First-principles data

In/Nb co-doped tetragonal ZrO2 (P42/nmc) with 6.25% In and 6.25% Nb on the cation sites, unstressed, disorder represented by a single Zr28In2Nb2O64 quasirandom cell; r2SCAN+rVV10 (remark: not checked against measurements); ε∞ (mean) 5.13
α-quartz SiO2 (P3221), B on Si's site next to Sn on Si's site, charge 0, spin 1/2, about C1 symmetry, nucleus: B with 4 O at 1.40 to 1.50 Å, part of the defect, 1.5 Å from the atom with the most spin; r2SCAN on HSE06 geometries; nuclear quadrupole coupling constant of ¹¹B 1.20 MHz; Voronoi spin population of the atom -0.016 electrons
Ta (Im-3m, No. 229), Ta-site Ru impurity at the screw dislocation (b = 1/2⟨111⟩), Burgers vector b = 1/2⟨111⟩, ξ = ⟨111⟩, linear defect density of 1 per 8.5 Å; r2SCAN on PBEsol geometries (remark: this method missed its lab check; only the best place tried, as it's hardly bound or is repelled); dislocation binding energy Eb (Eb > 0 means attraction) -0.03 eV
zero-bias (short-circuit) FE-ZrO2(001) (Pca2_1) capacitor with two SrO-terminated SrVO3(001) contacts, 8 cation planes thick, cubic perovskite SrVO3 strained to fit the film, abrupt single-domain model, polarization counted from cubic fluorite; r2SCAN+rVV10 (remark: not checked against measurements); mean bulk cation–anion polar displacement along the out-of-plane direction 0.29 angstrom
Si(100)-(2×1) passivated with one Br per dimer atom (two per dimer), etch step Br2(g) → Br (near the surface, with no covalent bond to it) + Br (on its neighbour Si), with none of the surface's bonds parted, where Br isn't free, but shares its unpaired electron with Br, 2.9 Å away (the first reaction of Br2 near the Si-Si back bond of (*Si)2(*SiBr)SiBr), surface unit cell of 1.18 nm²; HSE06-D3(BJ)//r2SCAN+rVV10 (remark: r2SCAN+rVV10 missed its lab check on barriers; a higher saddle may lie on the way; a lower path may exist; a spin crossing wasn't calculated; a structure isn't fully relaxed; another bond may react more easily; the saddle may be that of another motion); activation barrier relative to the adsorbed state 1.71 eV; transition-state energy relative to the separated reactants 1.43 eV; reverse barrier 0.07 eV; maximum energy climb along the reaction path, from any state to a later one 1.71 eV
amorphous mixed oxide of indium, gallium and zinc in the atomic proportions 2:1:1, In atom (bonded to 5 O; 3.83 Å from the defect) at an O vacancy holding one H (charge +1; as H on metal; the missing O was bonded to 1 In, 1 Ga and 1 Zn; nearest metals Ga at 1.7 Å, Zn at 2.1 Å, In at 2.1 Å, In at 3.6 Å and In at 3.8 Å); DFT-r2SCAN (remark: not checked against measurements; a learned potential made the glass; without the cell's charged background, about 0.2 eV higher per unit of positive charge; with the core hole its sign may differ); ΔEB(In 1s, initial state) with respect to the pristine-film In average -0.01 eV; initial-state In 1s core-level binding energy shift relative to the same atom in the defect-free structure 0.03 eV
freestanding (100)-oriented monoclinic ZrO2 (P21/c) thin film with a thickness of 6 cation layers, 2 added O (peroxo) per side per 28 Å² cell; LDA on r2SCAN+rVV10 geometries (remark: not checked against measurements); specific surface energy (mean of both faces, relative to the crystal and free O2 at 0 K) 1.7 J/m2; energy measured from the monoclinic (P21/c) bulk and a reservoir of free O2 at 0 K 492.2 meV per cation; adsorption energy per O atom as peroxide, relative to the bare film and O2 (negative if favorable) -0.094 eV; size of the vacuum-level shift from one face to the other 0.00 eV
monolayer SnSe2 on a polar monolayer of α-In2Se3-type Ga2Se3, 1×1 on 1×1 cells, the polar layer strained to fit, the polar layer's dipole away from SnSe2, which lies on its sixfold side; optB86b-vdW (remark: not checked against measurements); E_VBM − E_vac (top side) -6.101 eV; conduction band edge with respect to the vacuum level above the slab -5.371 eV